Computed values

formula & space group & system & method & remark & result \\
\hline
GaY2Te & C2/c & Si_Ga center, sublattice concentration 1/10 & LDA & - & N(E) within ~0.4 eV of EF 0.590 states/eV per atom \\
Hg5Mn2 (1 0 0) surface & P4/mbm & film thickness 4.9 Å & PBEsol & - & calculated Eg 0.00 eV \\
In2PdY6 & P-62m & Lu_Y center (14-fold site), sublattice concentration 1/18 & LDA & - & N(E) within ~0.4 eV of EF 1.423 states/eV per atom \\
TiZrN2 (10-10) surface & P-3m1 & film thickness 3.6 Å & LDA & doubtful: it includes the strain energy of another functional's geometry & surface energy per unit area 3.15 J/m² \\
SnCoFe2N & P4/mmm & V_Co× center, supercell of 30 atoms & PBEsol+DMFT & - & maximum dynamically screened moment of a d shell in the paramagnetic state 1.442 μB; maximum equal-time d-shell moment 2.158 μB \\
ZnSn7O8 & Amm2 & Pb_Sn center (site 2 of 5), sublattice concentration 1/14 & r2SCAN+D3(BJ) & - & lattice parameter along the a axis 3.814 Å; unit cell dimension b 7.588 Å; cell parameter along the c axis 19.23 Å; mean dopant–neighbour distance over the 4 closest atoms 2.349 Å; atomic volume change ΔΩ/Ω0 1.339 % \\
MnRbCsI6 & F-43m & - & MS0 & - & largest single-site spin moment (m_max) 3.328 μB; mixing enthalpy with respect to Fm-3m Rb2MnI6 and Fm-3m Cs2MnI6 0.886 meV atom⁻¹ \\
Zn2AuNi3 (1 1 0) surface & P4/mmm & film thickness 7.9 Å & r2SCAN & - & work function 4.85 eV \\
AlGaFe (1 0 0) surface & I4mm & film thickness 12.1 Å & r2SCAN & - & total magnetic moment per atom 0.52 μ_B/atom \\
Pt8Ge & I4/mmm & (100) surface, 16.5 Å film & HSE06 & - & N(E) within ~0.2 eV of EF 0.748 states/eV per atom \\
Zn3Al & P4/mmm & neutral Zn vacancy (next to 4 Al and 8 Zn), 32-atom cell & BLYP & doubtful & N(E) within ~0.4 eV of EF 0.284 states/eV per atom \\
Ge2Si3C5 & Imm2 & isolated sheet, 2 monolayers & LDA & doubtful & work function 4.61 eV \\
Ni3PtO6 & R3 & Pt_Ni× center (site 1 of 3), supercell of 40 atoms & HSE06 & - & calculated max. energy gap near EF 1.408 eV; calculated HOMO-LUMO energy gap ΔEHL 1.408 eV; total spin moment ms of the cell 0.000 μB; largest single-site spin moment (m_max) 1.715 μB \\
GaAg3Pd4 & I4/mmm & - & PBEsol & - & elastic stiffness c33 179.1 GPa; elastic stiffness c44 83.31 GPa; polycrystalline Poisson's ratio ν (Hill average) 0.374; longitudinal acoustic velocity (polycrystalline average) 4.418 km s⁻¹; polycrystalline shear wave velocity 1.985 km s⁻¹; elastic Debye temperature θD 269.0 K \\
FeCa2O3Br & P4/nmm & isolated sheet, 1 ML & rVV10 & not the ground state & N(E) within ~0.2 eV of EF 0.463 states/eV per atom; spin polarization near the Fermi level -77.91 %; largest single-site spin moment (m_max) 3.302 μB \\
InAlSe3 & Cc & - & r2SCAN & - & CBM effective mass 0.21 m0 \\
Ti3SiC (0 0 1) surface & Pnma & film thickness 17.6 Å & r2SCAN+D3(BJ)-ATM & - & surface energy per unit area 2.77 J/m² \\
Cr23C6 & Fm-3m & Si_C center, sublattice concentration 1/6 & LDA & doubtful: it includes the strain energy of another functional's geometry & energy of substitution 2.00 eV \\
AlWO4 & C2/m & Be_Al center, sublattice concentration 1/6 & PBEsol & - & energy of substitution 2.82 eV \\
CdBr2 & R-3m & sheet, 2 layers & MVS & - & ionisation energy 7.98 eV \\
Ti4C2SbP & P-6m2 & - & PET-MAD-S 1.6 (machine-learned potential) & without LO-TO splitting & highest optical phonon frequency at Γ 567 1/cm \\
Zn2BeSeTe2 & P3m1 & - & r2SCAN+SOC & - & CBM effective mass 0.15 m0 \\
Ca3SeC3 (11-20) surface & P-6m2 & film thickness 10.1 Å & PBEsol & - & surface energy per unit area 0.91 J/m² \\
1T-ZrTe2 & P-3m1 & Sn_Zr center, sublattice concentration 1/9 & HSE06 & - & N(E) within ~0.4 eV of EF 0.205 states/eV per atom \\